First-principles data

r2SCAN gives CaLaF5 (C2/c) a hole effective mass at 8° from [101] of 1.7 m_0, a hole effective mass at 8° from [101̄] of 8.0 m_0 and a mh* along b of 34 m_0. r2SCAN predicts that Al₄Ir₅Mg (P4/mmm, #123) has a N(EF) including spin-orbit coupling of 0.12 per eV per atom and an E_coh with spin-orbit coupling of 5.73 eV atom⁻¹. r2SCAN predicts that In₃Rh₂Ca₃ (P6̄2m, #189) has a lightness (L*) of 80, an a* value of -2, a CIELAB b* of -4 and a C* value in CIELAB color space of 4. r2SCAN+rVV10 gives MgBr₂·6H₂O (C2/m, #12) a me* of 0.42 m_0. r2SCAN gives O3-RhNaO₂ an electric field gradient (EFG) Vzz at oxygen nuclei of -4.32 ×10²¹ V/m², a (Vxx − Vyy)/Vzz at the O site of 0.00, a magnitude of e²qQ/h at the O site of 2.67 MHz and a highest nuclear quadrupole resonance frequency of oxygen of 0.802 MHz. HSE06 predicts that Rb₃SrB₂O₆ (P3̄m1, #164) has a maximum absolute site-projected moment within O spheres of 0.12 Bohr magnetons. r2SCAN predicts that CoCrSi₂ (P2₁, #4) has a minimum Co–Si interatomic distance of 2.25 Å and a minimum Cr–Si interatomic distance of 2.33 Å. r2SCAN gives Ag₆MgGe (P4/mmm, #123) an absorptive part of the interband relative permittivity at 0.5 eV of 60, an absorptive part of the interband relative permittivity at 0.75 eV of 53, an absorptive part of the interband relative permittivity at 1 eV of 45, an absorptive part of the interband relative permittivity at 1.25 eV of 27, an absorptive part of the interband relative permittivity at 1.5 eV of 24 and an absorptive part of the interband relative permittivity at 2 eV of 9.3. r2SCAN gives Al₅Pt₃Ce (Pnma, #62) a minimum Pt–Al interatomic distance of 2.47 Å and a minimum Ce–Al interatomic distance of 3.22 Å. r2SCAN predicts that Al₃CuSc₃Ge₂ (P6̄2m, #189) has an electric field gradient (EFG) Vzz at germanium nuclei of -7.03 ×10²¹ V/m², a (Vxx − Vyy)/Vzz at the Ge site of 0.00, a magnitude of e²qQ/h at the Ge site of 33.3 MHz and a highest nuclear quadrupole resonance frequency of germanium of 5.55 MHz. HSE06 gives SnNa₂TeS₄ (I4̄, #82) a computed VBM–CBM gap of 2.60 eV. r2SCAN with spin–orbit coupling predicts that Zn₈Au₂Mn (Immm, #71) has a MAE/V of 0.51 MJ/m³, a magnetic anisotropy energy (MAE) of 0.53 meV per magnetic atom, an anisotropy field of 5.6 T, a magnetic hardness parameter κ of 3.48, an upper bound on (BH)_max of 11 kJ/m³ and a spin-only magnetisation of 0.23 T.